First-principles data

- La₂IrPd [Fm3̄m, no. 225], (110) facet, 5.0 Å slab: rev-vdW-DF2 (remark: doubtful: it includes the strain energy of another functional's geometry) surface formation energy 0.89 J/m²
- BaAgSeF [P4/nmm, no. 129], (100) facet, 8.6 Å slab: r2SCAN surface formation energy 0.62 J/m²
- MoPt₄ [I4/m, no. 87], (100) facet, 6.2 Å slab: GAM (remark: doubtful: it includes the strain energy of another functional's geometry) surface formation energy 2.48 J/m²
- Sc₅SnTe₅ [C2/m, no. 12], (100) facet, 12.2 Å slab: SOGGA (remark: doubtful: it includes the strain energy of another functional's geometry) surface formation energy 1.12 J/m²
- VPd₂Au₂ [I4/mmm, no. 139], (110) facet, 7.8 Å slab: optB88-vdW (remark: doubtful: it includes the strain energy of another functional's geometry) surface formation energy 1.60 J/m²
- Ta₄Ga₂N [Pbam, no. 55], (100) facet, 7.2 Å slab: HSE06 (remark: doubtful: it includes the strain energy of another functional's geometry) surface formation energy 2.60 J/m²
- ZnTe [P42/mnm], (100) surface, 14.8 Å film: PET-MAD-S 1.6 (machine-learned potential) surface formation energy 0.21 J/m²; vs expt.: ZnTe (F-43m): surface energy 0.56 J/m² ((110) face, fracture energy, fracture experiments)
- BaH₄O₂Br₂ [C2/c, no. 15], (001) facet, 11.4 Å slab: MACE-MPA-0+D3(BJ) (machine-learned potential) surface formation energy 0.35 J/m²
- SnHgS2 [P-3m1], (11-20) surface, 10.9 Å film: r2SCAN+D3(BJ)-ATM surface formation energy 0.48 J/m²
- ScMoB₂ [Amm2, no. 38], (010) facet, 9.7 Å slab: PBEsol surface formation energy 3.35 J/m²
- trinickel carbide [P6₃22, no. 182], (112̄0) facet, 11.3 Å slab: HSE06 (remark: doubtful: it includes the strain energy of another functional's geometry) surface formation energy 2.30 J/m²
- CoNi2Si6 [C2/m], (100) surface, 7.6 Å film: LDA (remark: doubtful: it includes the strain energy of another functional's geometry) surface formation energy 1.75 J/m²